First-principles data

| Formula | Case | Theory | Remark | Average length of the stretching bonds [Å] | Interatomic force constant along the bond axis, from the Cartesian Hessian [eV/Å²] |
|---|---|---|---|---|---|
| SiO2 (amorphous, surface OH: 4.1 nm⁻²) | band of the antisymmetric C-H stretch of CH3 bonded to N (the higher in wavenumber of 2 such; 2 modes per cell) at the reacting site before the step O-H* + (O)2Hf(C5H5)(NMe2)* → (O)3Hf(C5H5)* + HNMe2 (earlier: HfCp(NMe2)3 binds at O-H and loses NMe2 as HNMe2, then the grafted group loses NMe2 as HNMe2 to another O-H), 1.5 nm² cell | r2SCAN+rVV10 | one small patch, and a learned potential made the glass | 1.095 | 29.2 |